Relaxed structures from a DFT study of an In vacancy near the interface of HfO2 on In-terminated InAs(001)

They can include metastable forms and reference structures, such as a clean host or a free molecule. Learned potentials proposed many of the starting structures, and made any amorphous part.

A periodic cell (As40H2Hf42In47O95, charge +1), relaxed in r2SCAN:
226
Lattice="12.2171 0 0 0 12.2171 0 -0.5656 0.4822 28.2393" pbc="T T T"
H 4.606 5.26 -0.003
O 1.183 0.366 0.083
In 5.726 3.519 0.135
In 11.86 2.975 0.262
In 3.241 0.689 0.401
In 8.652 7.01 0.369
In 9.092 12.054 0.564
In 3.105 6.169 0.652
As 11.987 10.029 0.724
As 1.285 4.595 1.716
As 7.455 4.978 1.672
As 4.558 8.013 1.791
As 10.624 8.108 1.756
As 10.383 1.653 1.88
As 7.317 10.75 1.891
As 4.761 1.836 2.151
In 11.985 11.959 2.91
In 12.059 6.3 3.16
In 8.894 3.38 3.284
In 2.835 3.147 3.375
In 5.942 6.338 3.354
In 6.093 0.147 3.544
In 8.957 9.3 3.451
In 3.219 9.124 3.671
As 1.223 1.455 4.622
As 4.328 4.808 4.83
As 10.533 4.818 4.773
As 1.295 7.813 4.825
As 10.475 10.906 4.874
As 7.543 1.806 4.952
As 7.442 7.782 4.954
As 4.468 10.925 5.033
In 12.037 3.129 6.203
In 2.758 0.211 6.382
In 5.866 3.283 6.374
In 9.003 6.25 6.412
In 2.831 6.283 6.417
In 11.983 9.363 6.383
In 9.023 0.216 6.455
In 5.977 9.318 6.527
As 4.321 1.737 7.878
As 10.584 1.72 7.916
As 1.259 4.72 7.853
As 7.412 4.777 7.915
As 4.37 7.791 7.947
As 10.515 7.79 7.917
As 1.361 10.807 7.916
As 7.51 10.876 7.993
In 5.847 0.18 9.389
In 2.819 3.271 9.432
In 9.001 3.257 9.366
In -0.172 12.323 9.425
In 5.895 6.289 9.488
In 12.02 6.286 9.476
In 2.873 9.303 9.503
In 9.015 9.27 9.515
As 7.443 1.721 10.807
As 1.291 1.697 10.917
As 4.295 4.831 11.002
As 10.42 4.806 10.971
As 7.416 7.789 11.048
As 10.648 10.722 10.999
As 4.43 10.825 10.98
As 1.324 7.816 11.056
In 8.927 12.267 12.2
In 5.978 3.31 12.32
In 11.926 3.202 12.402
In 2.832 12.37 12.387
In 8.923 6.282 12.62
In 5.963 9.359 12.626
In 2.79 6.328 12.663
In -0.022 9.355 12.78
As 4.5 1.679 13.687
As 10.215 1.696 13.735
As 1.242 4.591 14.04
As 7.735 10.799 13.966
As 7.324 4.705 14.131
As 10.576 7.661 14.178
As 4.292 7.958 14.184
As 1.512 11.07 14.239
In 6.003 12.354 15.132
In 11.808 0.43 15.314
In 3.091 3.167 15.255
In 8.515 2.749 15.495
In 11.524 5.557 15.527
In 5.586 6.106 15.515
In 9.418 9.408 15.758
In 3.222 9.722 15.952
O 11.081 10.778 16.021
O 10.073 4.152 16.13
O 3.911 4.912 16.086
O 5.132 10.816 16.231
O 6.669 1.709 16.448
O 2.726 1.712 16.631
O -0.154 1.996 16.794
H 8.168 9.289 16.937
O 9.41 1.721 17.168
O 1.564 9.246 17.311
O 10.873 8.347 17.57
O 11.778 5.376 17.701
O 5.607 6.339 17.67
O 8.414 6.535 17.668
Hf -0.269 10.106 17.727
Hf 10.7 3.231 17.828
O 4.12 9.044 17.819
Hf 1.445 1.695 18.036
Hf 3.861 5.293 18.096
Hf 5.663 10.367 18.183
Hf 5.819 1.819 18.275
O 4.683 3.368 18.328
O 0.779 11.934 18.282
Hf 10.219 6.714 18.513
O 7.515 11.39 18.476
O 4.89 12.29 18.508
O 2.267 3.921 18.574
O 10.105 10.882 18.566
O 2.279 6.544 18.71
Hf 9.058 0.489 18.756
Hf 7.067 6.814 19.016
O 6.893 8.885 19.007
Hf 2.571 8.674 19.092
O 0.093 3.104 19.211
O 9.731 4.589 19.16
O 7.535 2.017 19.265
Hf 0.756 5.176 19.446
O 10.014 2.112 19.64
O 2.586 1.283 19.687
O 0.453 9.605 19.676
Hf 8.633 9.955 19.7
O 2.889 10.591 19.757
O 9.004 7.767 19.879
O 11.735 6.867 19.987
O 4.347 5.12 20.078
O 7.231 5.073 20.106
O 4.32 7.92 20.209
Hf 3.442 3.222 20.263
Hf 8.459 3.479 20.322
O 5.33 10.463 20.253
Hf 1.196 11.49 20.386
O 5.022 1.903 20.451
Hf 4.222 12.129 20.47
O 11.72 12.546 20.561
O 8.988 11.834 20.659
O 2.125 4.939 21.006
Hf 11.524 2.387 21.103
O 1.814 7.854 21.149
O 10.206 9.539 21.216
Hf -0.086 8.42 21.285
O -0.294 4.558 21.422
Hf 3.451 6.523 21.443
O 6.862 7.317 21.475
Hf 5.609 8.928 21.517
O 7.664 9.784 21.706
O 1.245 2.536 21.789
O 2.611 12.148 21.828
O 5.778 12.348 21.932
O 6.968 3.283 22.038
O 9.719 3.26 21.987
Hf 8.858 7.987 22.032
Hf 10.515 11.548 22.039
O 8.855 5.879 22.095
O 0.353 10.463 22.165
O 3.708 2.939 22.316
Hf 6.892 5.303 22.293
O 4.995 5.62 22.529
Hf 5.489 1.967 22.608
O 11.211 1.187 22.72
O 10.83 7.445 22.677
Hf 10.554 5.137 22.828
O 4.2 8.066 22.789
Hf 1.4 4.47 22.873
Hf 2.271 1.416 23.199
Hf 7.151 11.441 23.205
O 8.968 12.399 23.211
O 5.587 10.095 23.277
O 2.745 5.835 23.378
O 0.106 5.655 23.892
O 4.052 1.025 24.05
Hf 9.806 1.96 23.959
O 8.582 8.097 24.004
O 10.696 10.639 23.976
O 6.678 1.089 24.131
O 11.079 3.541 24.133
O 1.798 3.123 24.31
Hf 0.609 10.601 24.334
O 6.803 5.348 24.357
O 0.986 12.62 24.357
Hf 4.611 6.119 24.464
Hf 4.226 9.213 24.556
O 9.802 5.737 24.706
O 0.293 8.59 24.651
O 2.661 10.504 24.761
O 8.391 3.051 24.94
Hf 10.532 7.835 24.871
O 5.786 7.824 25.046
O 7.852 10.628 24.968
O 3.284 7.547 25.305
O 10.568 1.003 25.546
O 4.167 4.567 25.593
Hf 11.554 4.782 25.738
Hf 7.454 8.707 25.702
Hf 9.797 11.195 25.801
Hf 8.183 4.924 25.881
Hf 1.344 7.276 25.875
Hf 3.925 12.196 25.91
Hf 7.018 1.829 25.995
O 5.054 10.405 26.034
O 9.671 9.153 26.135
O -0.209 11.137 26.134
Hf 2.522 3.609 26.16
Hf 0.316 0.928 26.346
O 2.394 1.351 26.332
O 1.393 5.27 26.268
O 11.521 6.794 26.261
O 5.269 1.229 26.618
O 8.073 6.829 26.597
O 8.232 0.472 26.736
O 0.158 3.041 26.68
O 6.829 3.684 26.968
O 9.99 4.421 27.018
O 1.627 7.954 27.603
O 6.94 9.017 27.665
O 3.562 11.613 27.865
O 3.194 3.287 27.96
O 10.083 11.272 28.027
In 5.172 10.196 28.216

A periodic cell (As40H2Hf42In47O95, charge +1), relaxed in r2SCAN:
226
Lattice="12.2171 0 0 0 12.2171 0 -0.5656 0.4822 28.2393" pbc="T T T"
H 4.578 5.388 0.059
In 5.891 9.466 0.068
In 3.408 0.885 0.305
In 5.773 3.649 0.294
In 11.811 3.128 0.393
In 9.428 11.949 0.437
In 8.818 6.893 0.459
In 3.107 6.367 0.718
As 10.813 8.144 1.525
As 1.285 4.737 1.749
As 7.493 4.991 1.789
As 7.445 10.853 1.754
As 4.383 8.268 1.949
As 10.667 1.462 1.973
As 4.792 1.865 2.205
In 11.921 6.411 3.173
In 9.116 9.269 3.21
In 9.011 3.243 3.281
In 0.311 11.991 3.345
In 2.844 3.27 3.374
In 5.923 6.518 3.365
In 2.544 9.8 3.364
In 6.11 0.06 3.532
As 10.54 4.793 4.784
As 4.394 4.879 4.808
As 1.333 7.848 4.753
As 10.55 10.881 4.79
As 1.375 1.697 4.873
As 7.552 1.759 4.916
As 7.546 7.91 4.873
As 4.42 10.874 4.953
In 5.921 3.312 6.334
In 12.058 3.271 6.342
In 9.007 6.289 6.346
In 2.858 6.377 6.343
In 12.023 9.318 6.336
In 9.096 0.195 6.386
In 2.943 0.259 6.433
In 5.986 9.355 6.436
As 10.595 1.722 7.909
As 4.424 1.809 7.935
As 1.337 4.836 7.895
As 7.444 4.815 7.884
As 4.416 7.83 7.911
As 10.525 7.801 7.9
As 1.397 10.84 7.854
As 7.54 10.891 7.938
In 9.02 3.279 9.333
In 5.93 0.198 9.384
In 2.854 3.315 9.438
In 2.896 9.342 9.444
In -0.129 12.328 9.385
In -0.175 6.343 9.481
In 5.91 6.311 9.451
In 9.025 9.29 9.471
As 7.491 1.753 10.815
As 1.316 1.712 10.896
As 4.459 10.844 10.948
As 10.445 4.823 10.951
As 4.334 4.862 11.011
As 7.443 7.797 11.024
As 1.366 7.86 11.045
As 10.682 10.723 10.968
In 8.994 12.294 12.16
In 6.009 3.328 12.315
In 11.947 3.215 12.374
In 2.852 12.374 12.355
In 8.949 6.293 12.593
In 2.809 6.35 12.643
In 5.963 9.348 12.577
In -0.002 9.363 12.757
As 4.514 1.687 13.664
As 10.252 1.702 13.737
As 7.722 10.841 13.895
As 1.247 4.613 14.025
As 7.362 4.705 14.133
As 10.581 7.681 14.173
As 4.315 7.963 14.182
As 1.538 11.071 14.229
In 5.994 12.355 15.113
In 3.083 3.159 15.216
In 11.837 0.415 15.297
In 8.53 2.724 15.485
In 11.514 5.557 15.508
In 5.605 6.094 15.486
In 9.347 9.495 15.624
In 3.237 9.723 15.934
O 11.052 10.792 16.035
O 10.078 4.136 16.136
O 3.93 4.892 16.065
O 5.166 10.806 16.234
O 6.685 1.689 16.45
O 2.737 1.708 16.613
O -0.142 1.991 16.79
H 8.233 9.294 16.93
O 9.419 1.688 17.186
O 1.571 9.252 17.306
O 10.922 8.308 17.591
O 11.785 5.354 17.695
O 5.609 6.33 17.662
O 8.419 6.514 17.667
Hf -0.295 10.066 17.707
Hf 10.71 3.208 17.816
O 4.128 9.037 17.817
Hf 1.459 1.697 18.017
Hf 3.867 5.278 18.059
Hf 5.68 10.347 18.178
Hf 5.836 1.798 18.265
O 4.695 3.349 18.324
O 0.774 11.936 18.294
O 2.274 3.895 18.544
Hf 10.225 6.694 18.501
O 7.53 11.376 18.529
O 4.904 12.27 18.507
O 10.117 10.86 18.622
O 2.286 6.523 18.697
Hf 9.079 0.47 18.783
Hf 7.066 6.795 19.002
O 6.904 8.867 19.014
Hf 2.572 8.661 19.068
O 0.095 3.088 19.219
O 9.739 4.566 19.159
O 7.545 1.998 19.268
Hf 0.76 5.147 19.421
O 2.596 1.275 19.676
O 10.022 2.093 19.651
O 0.45 9.586 19.668
Hf 8.632 9.949 19.738
O 2.895 10.566 19.757
O 9.03 7.769 19.873
O 4.344 5.108 20.049
O 11.746 6.824 19.983
O 7.226 5.047 20.088
Hf 3.463 3.211 20.223
O 4.314 7.906 20.213
Hf 8.466 3.468 20.311
O 5.331 10.438 20.254
Hf 1.193 11.479 20.334
O 5.034 1.886 20.444
Hf 4.225 12.104 20.459
O 11.716 12.509 20.617
O 9 11.833 20.734
O 2.125 4.887 20.983
Hf 11.5 2.366 21.11
O 1.816 7.824 21.153
Hf -0.083 8.372 21.256
O 10.206 9.523 21.287
O -0.311 4.527 21.449
Hf 3.449 6.485 21.42
O 6.865 7.283 21.458
Hf 5.604 8.89 21.511
O 7.644 9.754 21.729
O 1.208 2.507 21.797
O 2.601 12.136 21.811
O 5.772 12.326 21.925
O 9.691 3.234 22.01
O 6.972 3.252 22.029
Hf 8.866 7.941 22.022
O 8.871 5.838 22.064
Hf 10.54 11.516 22.101
O 0.389 10.423 22.158
O 3.69 2.886 22.304
Hf 6.901 5.277 22.275
O 4.991 5.531 22.482
Hf 5.495 1.955 22.582
O 11.118 1.185 22.725
O 10.848 7.402 22.671
O 4.263 7.963 22.819
Hf 1.387 4.448 22.858
Hf 10.534 5.08 22.861
Hf 2.274 1.412 23.151
Hf 7.101 11.389 23.211
O 2.733 5.811 23.344
O 5.525 10.082 23.261
O 8.974 12.235 23.399
O 0.09 5.589 23.91
Hf 9.722 1.935 23.982
O 8.586 8.024 23.974
O 4.024 0.98 24.076
O 6.631 1.071 24.123
O 10.882 10.703 24.126
O 11.013 3.486 24.212
Hf 0.73 10.542 24.229
O 1.742 3.098 24.317
O 6.817 5.358 24.329
O 0.959 12.626 24.307
Hf 4.642 6.122 24.392
O 0.343 8.574 24.623
Hf 4.286 9.169 24.605
O 2.761 10.522 24.6
O 9.803 5.709 24.724
Hf 10.554 7.797 24.839
O 8.306 3.006 24.957
O 7.653 10.538 25.018
O 5.811 7.8 25.073
O 3.29 7.514 25.273
O 10.615 0.941 25.487
O 4.223 4.525 25.453
Hf 9.555 11.22 25.722
Hf 11.545 4.758 25.777
Hf 7.533 8.565 25.759
Hf 3.79 12.136 25.839
Hf 8.155 4.863 25.903
Hf 1.36 7.257 25.864
Hf 6.845 1.819 26.017
O 9.638 9.116 26.016
Hf 2.597 3.666 26.103
Hf 0.303 1.065 26.187
O 4.869 10.357 26.211
O 2.408 1.467 26.319
O 1.4 5.255 26.266
O 11.54 6.78 26.251
O 0.562 11.131 26.315
O 8.11 6.731 26.642
O 8.144 0.565 26.652
O 5.152 1.01 26.726
O 0.137 3.019 26.797
O 6.757 3.674 26.978
O 9.969 4.408 27.044
O 1.654 8.076 27.528
O 10.164 11.322 27.56
O 7.016 8.865 27.694
O 2.889 11.468 27.74
O 3.311 3.4 27.898
As 1.139 11.007 28.023
O 0.731 0.578 28.222

A periodic cell (As40H2Hf42In47O95, net moment 1 μB), relaxed in r2SCAN:
226
Lattice="12.2171 0 0 0 12.2171 0 -0.5656 0.4822 28.2393" pbc="T T T"
In 5.738 9.648 0.027
H 4.535 5.239 0.054
In 11.798 3.118 0.347
In 5.732 3.514 0.256
In 3.313 0.648 0.381
In 8.694 6.977 0.423
As 0.265 10.765 0.612
In 9.202 12.104 0.609
In 3.109 6.259 0.716
As 10.709 8.108 1.604
As 7.403 5.001 1.72
As 1.251 4.692 1.766
As 4.465 8.139 1.881
As 7.359 10.789 1.857
As 10.438 1.701 1.985
As 4.691 1.818 2.225
In 12.134 12.041 3.12
In 11.903 6.37 3.187
In 8.862 3.402 3.313
In 9.036 9.228 3.303
In 2.731 9.599 3.307
In 2.779 3.216 3.398
In 5.886 6.442 3.367
In 6.061 0.089 3.576
As 1.252 1.56 4.764
As 4.329 4.84 4.83
As 10.5 4.806 4.827
As 1.301 7.837 4.756
As 10.467 10.863 4.839
As 7.511 1.794 4.942
As 7.471 7.838 4.923
As 4.402 10.853 4.98
In 12.023 3.191 6.291
In 12.007 9.323 6.334
In 2.841 0.207 6.387
In 9.031 0.202 6.411
In 5.859 3.295 6.365
In 2.806 6.35 6.357
In 8.979 6.281 6.405
In 5.947 9.331 6.469
As 10.557 1.709 7.923
As 4.338 1.763 7.909
As 1.28 4.783 7.875
As 7.399 4.794 7.914
As 4.367 7.804 7.929
As 10.507 7.811 7.916
As 1.355 10.819 7.886
As 7.498 10.879 7.962
In 5.869 0.187 9.379
In 2.814 3.295 9.431
In 8.987 3.266 9.353
In -0.17 12.32 9.404
In 5.877 6.302 9.472
In 12.014 6.316 9.473
In 2.866 9.322 9.467
In 9.003 9.291 9.49
As 7.447 1.732 10.816
As 1.287 1.702 10.908
As 4.297 4.841 11.012
As 10.419 4.812 10.963
As 7.417 7.794 11.035
As 10.652 10.719 10.992
As 4.431 10.831 10.965
As 1.333 7.835 11.053
In 8.954 12.285 12.181
In 5.981 3.32 12.321
In 11.928 3.211 12.389
In 2.834 12.374 12.367
In 8.93 6.291 12.602
In 5.953 9.352 12.598
In 2.79 6.339 12.653
In -0.016 9.361 12.767
As 4.493 1.686 13.68
As 10.232 1.697 13.739
As 7.714 10.827 13.932
As 1.237 4.605 14.039
As 7.336 4.71 14.131
As 10.574 7.673 14.174
As 4.3 7.956 14.184
As 1.528 11.068 14.232
In 5.987 12.362 15.128
In 3.078 3.168 15.246
In 11.831 0.419 15.302
In 8.525 2.75 15.485
In 11.519 5.57 15.527
In 5.594 6.102 15.509
In 9.374 9.471 15.667
In 3.232 9.718 15.944
O 11.081 10.772 16.011
O 10.083 4.15 16.134
O 3.918 4.905 16.083
O 5.14 10.816 16.234
O 6.674 1.704 16.447
O 2.74 1.71 16.633
O -0.14 1.984 16.796
H 8.228 9.265 16.94
O 9.419 1.715 17.159
O 1.579 9.236 17.303
O 10.916 8.312 17.593
O 11.789 5.36 17.707
O 5.617 6.332 17.67
O 8.422 6.516 17.675
Hf -0.274 10.073 17.709
Hf 10.715 3.218 17.82
O 4.133 9.031 17.814
Hf 1.458 1.677 18.036
Hf 3.868 5.289 18.087
Hf 5.672 10.358 18.182
Hf 5.828 1.811 18.269
O 4.698 3.366 18.332
O 0.798 11.919 18.283
Hf 10.228 6.697 18.519
O 7.528 11.372 18.457
O 4.904 12.283 18.509
O 2.281 3.914 18.57
O 10.121 10.861 18.552
Hf 9.07 0.469 18.737
O 2.286 6.535 18.71
Hf 7.075 6.802 19.019
O 6.902 8.873 19.004
Hf 2.582 8.666 19.083
O 0.107 3.092 19.21
O 9.741 4.569 19.161
O 7.546 2 19.255
Hf 0.768 5.16 19.445
O 10.025 2.091 19.634
O 2.611 1.285 19.686
O 0.469 9.584 19.667
Hf 8.647 9.938 19.693
O 2.91 10.58 19.751
O 9.013 7.753 19.884
O 11.741 6.838 20
O 4.357 5.121 20.07
O 7.239 5.058 20.108
O 4.325 7.918 20.212
Hf 3.463 3.218 20.252
Hf 8.464 3.463 20.31
O 5.35 10.461 20.255
Hf 1.205 11.463 20.37
O 5.042 1.898 20.457
Hf 4.239 12.124 20.473
O 9.01 11.814 20.625
O 11.745 12.534 20.566
O 2.137 4.914 21.004
Hf 11.531 2.377 21.098
O 1.82 7.838 21.155
O 10.217 9.523 21.214
Hf -0.081 8.399 21.281
O -0.285 4.539 21.436
Hf 3.459 6.509 21.439
O 6.872 7.305 21.48
Hf 5.623 8.917 21.517
O 7.673 9.774 21.709
O 1.248 2.52 21.79
O 2.622 12.128 21.819
O 6.987 3.267 22.048
O 9.713 3.257 21.98
Hf 8.868 7.984 22.048
Hf 10.517 11.541 22.03
O 5.771 12.342 21.956
O 8.867 5.877 22.101
O 0.366 10.434 22.157
O 3.71 2.921 22.317
Hf 6.908 5.291 22.298
O 5.003 5.585 22.514
Hf 5.502 1.96 22.626
O 11.182 1.189 22.703
O 10.844 7.435 22.694
Hf 10.562 5.131 22.843
O 4.229 8.025 22.797
Hf 1.409 4.445 22.877
O 8.935 12.397 23.131
Hf 2.298 1.405 23.171
Hf 7.144 11.428 23.247
O 5.579 10.079 23.269
O 2.749 5.817 23.366
Hf 9.724 1.97 23.886
O 0.115 5.616 23.906
O 8.594 8.099 24.018
O 10.7 10.67 23.97
O 4.054 1.026 24.068
O 11.047 3.517 24.143
O 6.694 1.088 24.153
O 1.768 3.082 24.331
Hf 0.615 10.562 24.304
O 0.977 12.611 24.296
O 6.804 5.352 24.356
Hf 4.629 6.119 24.443
Hf 4.234 9.195 24.564
O 9.802 5.72 24.713
O 0.285 8.573 24.665
O 2.668 10.5 24.74
Hf 10.522 7.815 24.903
O 8.373 3.053 24.955
O 7.863 10.635 24.992
O 5.797 7.821 25.058
O 3.284 7.528 25.286
O 10.549 1.001 25.442
O 4.177 4.55 25.54
Hf 7.459 8.702 25.744
Hf 11.546 4.736 25.752
Hf 9.828 11.21 25.842
Hf 8.167 4.921 25.91
Hf 1.347 7.229 25.867
Hf 3.926 12.152 25.916
Hf 7.022 1.819 26.041
O 5.053 10.382 26.037
O -0.178 11.16 26.088
Hf 0.286 0.971 26.175
Hf 2.567 3.601 26.152
O 9.694 9.174 26.152
O 1.389 5.216 26.271
O 11.527 6.751 26.263
O 2.361 1.326 26.364
O 5.269 1.184 26.619
O 8.094 6.831 26.6
O 8.257 0.475 26.768
O 0.101 2.989 26.766
O 6.83 3.673 26.998
O 9.966 4.439 27.033
O 1.63 7.945 27.566
O 6.945 8.982 27.682
O 3.272 3.225 27.922
O 3.551 11.574 27.851
O 10.328 11.571 27.985
O 0.573 0.558 28.222

A periodic cell (As40H2Hf42In47O95, charge -1), relaxed in r2SCAN:
226
Lattice="12.2171 0 0 0 12.2171 0 -0.5656 0.4822 28.2393" pbc="T T T"
In 5.721 9.64 0.043
H 4.579 5.258 0.081
O 1.29 0.229 0.169
In 11.794 3.038 0.342
In 5.748 3.532 0.288
As 11.724 9.453 0.319
In 3.383 0.694 0.45
In 8.561 6.91 0.42
In 9.209 12.074 0.574
In 3.135 6.263 0.758
As 1.286 4.655 1.744
As 7.46 4.925 1.788
As 10.45 8.016 1.851
As 4.478 8.154 1.922
As 7.329 10.837 1.854
In 0.659 11.283 1.948
As 10.731 1.411 2.01
As 4.72 1.899 2.282
In 12.088 6.339 3.247
In 9.058 3.219 3.255
In 2.78 9.747 3.297
In 5.928 6.448 3.388
In 2.741 3.183 3.504
In 8.986 9.5 3.515
In 6.08 0.149 3.591
As 10.741 11.11 4.638
As 1.137 1.477 4.671
As 10.556 4.797 4.79
As 4.352 4.858 4.833
As 1.378 7.934 4.757
As 7.487 7.87 4.948
As 7.597 1.791 4.957
As 4.428 10.921 5.019
In 9.168 0.157 6.341
In 2.798 0.32 6.339
In -0.076 3.188 6.257
In 5.912 3.317 6.344
In 11.975 9.432 6.253
In 9.032 6.29 6.375
In 2.845 6.392 6.353
In 5.954 9.368 6.487
As 10.599 1.744 7.896
As 4.378 1.785 7.89
As 1.317 4.825 7.874
As 7.442 4.819 7.9
As 10.553 7.848 7.873
As 1.381 10.851 7.856
As 7.558 10.909 7.933
As 4.388 7.837 7.95
In 5.911 0.207 9.349
In 9.02 3.272 9.331
In 2.855 3.32 9.411
In -0.143 12.348 9.373
In 5.909 6.319 9.463
In -0.178 6.352 9.453
In 9.03 9.301 9.46
In 2.866 9.364 9.456
As 7.47 1.754 10.81
As 1.315 1.725 10.894
As 10.439 4.838 10.946
As 4.324 4.862 11.012
As 7.445 7.813 11.031
As 10.673 10.741 10.974
As 4.457 10.858 10.95
As 1.35 7.861 11.054
In 8.973 12.3 12.169
In 5.997 3.33 12.319
In 11.943 3.228 12.369
In 2.851 12.392 12.358
In 8.944 6.299 12.598
In 2.805 6.356 12.646
In 5.962 9.366 12.585
In -0.014 9.377 12.757
As 4.505 1.7 13.686
As 10.242 1.716 13.737
As 7.723 10.845 13.922
As 1.241 4.619 14.035
As 7.345 4.717 14.139
As 10.58 7.684 14.181
As 4.31 7.972 14.187
As 1.531 11.085 14.228
In 5.993 12.368 15.132
In 3.072 3.17 15.245
In 11.83 0.431 15.305
In 8.522 2.744 15.493
In 11.513 5.564 15.528
In 5.59 6.104 15.511
In 9.366 9.485 15.661
In 3.221 9.731 15.944
O 11.064 10.796 16.032
O 10.072 4.149 16.145
O 3.911 4.909 16.084
O 5.146 10.82 16.237
O 6.67 1.704 16.465
O 2.711 1.714 16.629
O -0.159 1.994 16.806
H 8.223 9.293 16.94
O 9.403 1.712 17.185
O 1.557 9.25 17.311
O 10.898 8.329 17.603
O 11.775 5.363 17.711
O 5.598 6.337 17.674
O 8.409 6.517 17.674
Hf -0.291 10.09 17.725
Hf 10.697 3.223 17.837
O 4.11 9.05 17.819
Hf 1.439 1.687 18.043
Hf 3.851 5.288 18.09
Hf 5.659 10.363 18.187
Hf 5.82 1.812 18.287
O 4.682 3.362 18.33
O 0.774 11.93 18.298
Hf 10.216 6.706 18.517
O 7.51 11.387 18.498
O 4.883 12.285 18.514
O 2.261 3.915 18.569
O 10.101 10.879 18.594
O 2.271 6.537 18.712
Hf 9.058 0.482 18.777
Hf 7.061 6.801 19.019
O 6.888 8.879 19.003
Hf 2.559 8.671 19.087
O 0.089 3.09 19.227
O 9.73 4.578 19.174
O 7.533 2.01 19.282
Hf 0.746 5.16 19.454
O 2.589 1.292 19.694
O 10.009 2.103 19.653
O 0.446 9.591 19.678
Hf 8.622 9.945 19.714
O 2.879 10.585 19.761
O 8.994 7.758 19.877
O 11.728 6.847 19.999
O 4.34 5.118 20.07
O 7.219 5.058 20.101
O 4.309 7.916 20.205
Hf 3.447 3.217 20.258
Hf 8.455 3.476 20.336
O 5.319 10.455 20.258
Hf 1.179 11.471 20.396
O 5.022 1.895 20.455
Hf 4.209 12.123 20.476
O 11.709 12.529 20.577
O 8.974 11.829 20.695
O 2.119 4.909 21.004
Hf 11.51 2.368 21.122
O 1.805 7.843 21.148
O 10.195 9.519 21.221
Hf -0.094 8.406 21.291
O -0.302 4.539 21.436
Hf 3.438 6.509 21.435
O 6.852 7.3 21.471
Hf 5.597 8.912 21.518
O 7.65 9.766 21.711
O 1.215 2.507 21.824
O 2.597 12.139 21.83
O 5.763 12.338 21.934
O 9.709 3.241 22.004
O 6.953 3.272 22.042
Hf 8.849 7.961 22.036
O 8.853 5.85 22.081
Hf 10.509 11.519 22.064
O 0.346 10.444 22.168
O 3.689 2.921 22.313
Hf 6.884 5.289 22.308
O 4.982 5.596 22.514
Hf 5.472 1.955 22.62
O 11.174 1.162 22.729
O 10.827 7.419 22.677
Hf 10.541 5.102 22.848
O 4.196 8.04 22.786
Hf 1.395 4.445 22.881
Hf 2.257 1.392 23.225
Hf 7.122 11.425 23.216
O 5.556 10.087 23.27
O 8.972 12.33 23.305
O 2.728 5.829 23.355
O 0.094 5.613 23.906
Hf 9.801 1.93 24.006
O 8.557 8.047 23.99
O 10.704 10.587 23.974
O 4.039 1.01 24.06
O 6.667 1.079 24.126
O 11.073 3.502 24.159
O 1.798 3.107 24.326
O 6.787 5.326 24.355
Hf 4.589 6.103 24.449
Hf 0.59 10.574 24.369
O 0.96 12.61 24.383
Hf 4.215 9.19 24.569
O 9.794 5.706 24.711
O 0.295 8.559 24.669
O 2.651 10.49 24.759
O 8.372 3.036 24.929
Hf 10.527 7.795 24.862
O 5.772 7.797 25.036
O 7.786 10.59 24.985
O 3.261 7.523 25.295
O 4.132 4.543 25.54
O 10.582 0.969 25.569
Hf 7.444 8.65 25.734
Hf 11.551 4.738 25.767
Hf 9.7 11.192 25.753
Hf 8.163 4.893 25.901
Hf 1.334 7.244 25.914
Hf 3.909 12.144 25.935
Hf 6.985 1.832 26.01
O 9.634 9.111 26.07
O 5.02 10.359 26.052
Hf 2.524 3.582 26.182
O -0.198 11.121 26.157
O 1.379 5.232 26.291
O 11.511 6.758 26.266
Hf 0.328 0.888 26.392
O 2.373 1.325 26.357
O 5.255 1.177 26.612
O 8.052 6.785 26.609
O 8.232 0.512 26.72
O 0.14 2.99 26.748
O 6.824 3.674 26.986
O 9.966 4.406 27.023
O 1.635 7.954 27.616
O 6.899 8.938 27.672
O 3.317 3.224 27.919
O 9.877 11.062 27.861
O 3.565 11.596 27.878
